r2SCAN meta-GGA gives La₂Co₃RuAs₄ [#115] a barycentre of the filled part of the Ru 4d band referenced to the Fermi energy of -2.41 eV, an As 4s electron count per atom (filled states) of 1.5, a barycentre of the filled part of the As 4s band referenced to the Fermi energy of -11.74 eV, an As 4p electron count per atom (filled states) of 3.6 and a barycentre of the filled part of the As 4p band referenced to the Fermi energy of -4.18 eV.